Calculated properties

Q: What does TM give for Lu substituting for Ag (site 2 of 2) in 4H-Ag in P63/mmc (1 in 36) (remark: doubtful)?
A: The density of states N(E) averaged over approximately E$_{F}$ ± 0.4 eV is 0.282 states/eV per atom.

Q: What does hybrid DFT (HSE06) give for a slab model of the (10$\bar{1}$0) surface of Cu$_{7}$Zn$_{2}$ (about 12 Å thick)?
A: The theoretical energy gap is 0.0 eV.